formula; symmetry; system; functional; calculated smallest direct gap [eV]
ordered Hf0.5Zr0.5O2; Cmmm, no. 65; +3% strain applied along the [001] axis; HSE06@PBE; 5.539